First-principles data

PBE predicts that Zn2AuPd4Ti in R-3m, rhombohedral has a volume per atom of 15.4 Å^3/atom.